DFT results

When the (010) surface of Rb2In2As2O (C2/m) (8.6 Å film) is calculated with HSE, the computed bandgap energy is 1.42 eV.